Task: estimate the hybrid DFT (HSE06) result for interstitial Ti in amorphous SiO2 (mean over sites) (remark: this method failed its lab check; a learned potential made the glass; HSE06 spreads holes too much in silica).
Answer: effective Hubbard U in charge state +1 0.69 eV